First-principles data

compound; symmetry; case; theory; remark; energy change ΔE on forming the pair from isolated defects [eV]
Fe11RuSi2; R3m, rhombohedral; far pair; SevenNet-l3i5 (machine-learned potential); -; -0.939
In6Ga12As3Bi2Sb13; Cm; close pair; r2SCAN-L; doubtful: it includes the strain energy of another functional's geometry; -0.077
Ti6O11Cl; Cm, monoclinic; far pair; PBEsol+U; doubtful: it includes the strain energy of another functional's geometry; 1.227
Ta8Nb2C7S; Cc, monoclinic; far pair; HISS; doubtful: it includes the strain energy of another functional's geometry; -0.404
MoW5S3Te9; P3, trigonal; close pair; PET-OMAD-S (machine-learned potential); doubtful: it includes the strain energy of another functional's geometry; -0.009
Cu5SbAs2Se8; P1, triclinic; close pair; HISS; doubtful: it includes the strain energy of another functional's geometry; -2.084
Pt12HfIn7; P3m1; far pair; optB88-vdW; doubtful: it includes the strain energy of another functional's geometry; -0.400
Rb2Sr4Bi2O9F; Pmmm, orthorhombic; middle pair; r2SCAN+D4; doubtful: the cell's symmetry or starting geometry may have kept it from a lower structure; 0.361
Sc9Hf6As2N10; Cm; close pair; BEEF-vdW; doubtful: it includes the strain energy of another functional's geometry; -1.419
Nb7AlB6; C2, monoclinic; middle pair; PET-MAD-S 1.6 (machine-learned potential); -; -0.395
Sc4CdGa11; P4/mmm, tetragonal; middle pair; DFT-LDA; doubtful: it includes the strain energy of another functional's geometry; 0.015
Zn8CS7; P63mc, hexagonal; far pair; GGA-PBEsol; doubtful; -0.292
Tl5HgNb2S8; C2; middle pair; r2SCANh; doubtful: it includes the strain energy of another functional's geometry; -0.877
Ag4Hg2Ge2PS7; Cm, monoclinic; far pair; PET-OMAD-S (machine-learned potential); -; 0.052
Pt4Ag2Se7S; C2, monoclinic; close pair; HSE06 hybrid DFT; doubtful: it includes the strain energy of another functional's geometry; -0.023
Cs6Na3Ir3O2Cl16; P-1, triclinic; far pair; optPBE-vdW; doubtful: it includes the strain energy of another functional's geometry; -0.073
SnPt11Al4; Pm; close pair; r2SCAN meta-GGA; doubtful; 0.779
Mg2Cd4Hg2AsTe7; P1; far pair; r2SCAN meta-GGA; -; -0.049
Li12Cu3Se2Br13; Cm, monoclinic; far pair; GGA-PBEsol; doubtful: the reference from which the result counts may be unsound; 1.982
YZr5Ti6Ir6; Cm, monoclinic; middle pair; HSE06 hybrid DFT; doubtful: it includes the strain energy of another functional's geometry; 0.000
Mg7AuC12; Cm, monoclinic; far pair; r2SCAN meta-GGA; -; -0.946
MgAl11N8As4; P3m1, trigonal; far pair; PET-OMat-S (machine-learned potential); -; -0.190
Hg2B23P10As10Sb5; P1, triclinic; close pair; r2SCAN+D3(BJ); -; -1.931
W4NiIr5Co6; Pmm2, orthorhombic; middle pair; r2SCAN+rVV10; doubtful: it includes the strain energy of another functional's geometry; -0.105
CuAu11Si2; Immm, orthorhombic; middle pair; MACE-MPA-0 (machine-learned potential); -; -0.044
Sc8Se7N; I4/mmm, tetragonal; far pair; HSE06 hybrid DFT; doubtful: it includes the strain energy of another functional's geometry; 0.640
PdSi7O16; P1, triclinic; middle pair; r2SCAN+D3(BJ)-ATM; doubtful: it includes the strain energy of another functional's geometry; 0.093
NbNi17; Amm2; close pair; r2SCAN meta-GGA; doubtful: it includes the strain energy of another functional's geometry; 0.655
K4Y2Sb2Se7I; Cm, monoclinic; close pair; mBEEF; doubtful: it includes the strain energy of another functional's geometry; -0.458
Pd7WAl16; Fmmm, orthorhombic; close pair; GGA-PBEsol; doubtful; -0.520
Bi2Fe4SO8; Pm, monoclinic; middle pair; r2SCAN+rVV10; "not the ground state; doubtful: it includes the strain energy of another functional's geometry"; -0.872
Li18Th9As16Se2; R3m, rhombohedral; far pair; r2SCAN meta-GGA; doubtful; 0.057